Formula; Case; Functional; ΔE_sub [eV]
cubic LuCu5; point defect Pt_Cu (6-fold site), on 1 of 20 sublattice sites; r2SCAN; -1.28